Calculations on Sc5Hf (Amm2) with r2SCAN meta-GGA yield a second-order elastic constant C44 of 35.8 GPa, a second-order elastic constant C55 of 38.0 GPa and a second-order elastic constant C66 of 38.9 GPa.
With r2SCAN meta-GGA, we obtain for orthorhombic TaV14W (Cmmm, #65) a density of electronic states at ε_F of 1.26 per eV per atom.